Calculated properties

Formula  System  Theory  Remark  Removal energy at the easiest site found, with any ligands taken from the surface [eV]
H-terminated Ge(110) surface, one H atop each top Ge atom, after Cl substitution of 8.8 H nm⁻²  removal of one surface atom as GeCl2(g), A = 1.36 nm² per surface cell  HSE06//r²SCAN+rVV10  not checked against measurements; an upper bound  1.46
AlN(0001) with 75% of the surface Al atoms terminated by OH and 25% by H2O, after replacement of 9.0 OH/nm² with Br  removal of one surface atom as AlBr3(g), A = 1.00 nm² per surface cell  r²SCAN+rVV10  not checked against measurements; a rebuilt layer, which a real surface needn't reach; an upper bound; the polar slab has an unscreened field; the starting surface has a lower form  3.12